DFT results

Task: estimate the DFT (PBEsol) result for the band of the Si-O stretch of OH bonded to Si (mixed with the motion of the slab's own bonds; the higher in wavenumber of 2 such; one mode per cell) at the reacting site before the step O-MoCl4* + H2O → O-MoCl3(OH)* + HCl (earlier: MoCl5 binds at O-H and loses Cl as HCl) on (101) surface of α-cristobalite SiO2 with 4.9 Q³ silanols/nm² (simulation cell of 1.6 nm²) (remark: not checked against measurements).
Answer: infrared intensity (per cell, field normal to the surface) 9.0 km/mol